First-principles data

crystal; space group; case; method; result; experiment
CdHgS2; P3m1; +2.4% biaxial strain in the (0001) plane, other dimensions held; DFT-PBEsol; "total energy per atom referenced to zero strain 11.13 meV per atom; mean biaxial stress (tension positive) 2.992 GPa"; -
LiNbO3-type MgSiO3; -; -; DFT-PBEsol; static dielectric constant ε_0 12.9; MgSiO3 (enstatite, Pbca): static permittivity = 8 (typical rounded value, at MHz to GHz)